| Crystal | Space group | Method | Result |
|---|---|---|---|
| rhombohedral BaSr3Te2Se2 | R-3m, no. 166 | r2SCAN | formation energy -2.18 eV per atom |
| orthorhombic Ba3Sc2Cu6In2O5 | Pmm2, no. 25 | r2SCAN | density 6.34 g/cm³; energy above competing phases 74 meV/atom; cohesive energy 4.89 eV/atom; states at Fermi level 0.20 per eV per atom |
| cubic Sr6Zn3Ga2Ge2Se16 | I2_13, no. 199 | a learned potential, on slabs that it relaxed and DFT didn't | mean surface energy of the equilibrium shape, from slabs that a learned potential relaxed and DFT didn't 0.61 J/m²; share of the equilibrium shape on its main form of face, from slabs that a learned potential relaxed and DFT didn't 42 %; flatness of the equilibrium shape, from slabs that a learned potential relaxed and DFT didn't 1; elongation of the equilibrium shape, from slabs that a learned potential relaxed and DFT didn't 1; sphericity of the equilibrium shape, from slabs that a learned potential relaxed and DFT didn't 0.96 |
| orthorhombic Sr15Cu32ScO31N | Pmm2, no. 25 | B3LYP | net magnetic moment 0.00 μB per atom |